compound; symmetry; case; theory; remark; result; experiment
CoCuC8N12; Cmmm, no. 65; -; rev-vdW-DF2; not the ground state; V/N 15 Å^3/atom; -
MgHf4InN2; P-6m2; neutral N vacancy, 32-atom cell, from the pure elements; LDA; doubtful: it includes the strain energy of another functional's geometry; energy of formation 5.5 eV; -
CsCl-type LaAg; Pm-3m, no. 221; Pd_Ag, on 1 of 16 sublattice sites; r2SCAN; -; "length of lattice vector a 3.806 Å; mean distance between the dopant and its 8 nearest neighbours 3.194 Å; volume change per atom -0.704 %"; -
ScRu2Ge2; I4/mmm, no. 139; V_Ge^{×}, 25-atom supercell, referenced to the pure elements; PBEsol; doubtful: the cell, or its vacuum, may be too small for this result; energy of formation 2.4 eV; -
TlFeSe2; C2/m; (100) surface, 10.3 Å film; r²SCAN+SOC; "not the ground state; doubtful"; computed electronic band gap 0.0 eV; bulk TlFeSe2 (C2/m): band gap = 0.68 eV (electrical conductivity vs temperature)
Pd5AuAs; P4/mmm, no. 123; V_Pd^{×} (11-fold site), supercell size: 28 atoms; r²SCAN+SOC; -; density of states within about 0.4 eV of the Fermi energy 0.510 states/eV per atom; -
NbW4Mo (11-20) surface; P3m1, no. 156; thickness t = 4.5 Å; MS-B86bl; doubtful: it includes the strain energy of another functional's geometry; γ_surf 3.1 J/m2; -
Ba2CdP2; Cmc21; -; HSE06; -; computed electronic band gap 1.3 eV; -
Sc2Pd2Pb; P4/mbm, no. 127; -; PET-OMat-S (machine-learned potential); -; bulk elastic modulus 93 GPa; -
BaAgP (11-20) surface; P6_3/mmc, no. 194; thickness t = 8.9 Å; r2SCAN; -; E_vac − E_VBM 3.3 eV; -
BaRhO6I; P312, no. 149; Rh_i^{×}, 27-atom supercell, referenced to the pure elements; HSE06; doubtful: it includes the strain energy of another functional's geometry; energy of formation 3.4 eV; -
Y5HfP6; C2/m; -; r2SCAN; -; "length of lattice vector a 6.853 Å; b-axis lattice constant 11.86 Å; length of lattice vector c 6.852 Å"; -
KAuCl2; C2/m; (100) surface, 12.2 Å film; LDA; doubtful: it includes the strain energy of another functional's geometry; γ_surf 0.1 J/m2; -
InAl3As2Sb2; Cm, no. 8; Ga_In, on 1 of 4 sublattice sites; r2SCAN; -; "length of lattice vector a 15.66 Å; b-axis lattice constant 4.245 Å; length of lattice vector c 7.329 Å; mean distance between the dopant and its 4 nearest neighbours 2.569 Å; volume change per atom -1.269 %"; -
NbV5; P-3m1; (10-10) surface, 14.8 Å film; PBEsol; -; density of states within about 0.2 eV of the Fermi energy 1.597 states/eV per atom; -
Sc4Ir3Ag (11-20) surface; R-3m, no. 166; thickness t = 11.4 Å; r2SCAN; -; γ_surf 1.6 J/m2; -